Simulation summary

At the r²SCAN+rVV10 level, a free-standing (010) film of 9 cation layers cut from θ (C2/m) Al2O3 (indexed on a 11.8 × 2.9 × 5.6 Å cell, bare) (remark: not checked against measurements) shows a tensile surface stress along the 5.61 Å in-plane lattice vector (compression negative) of -1.84 N/m, a surface stress perpendicular to the 5.61 Å cell edge (tensile positive) of 0.39 N/m and a magnitude of the surface stress fxy (x along the 5.61 Å cell edge) of 0.62 N/m.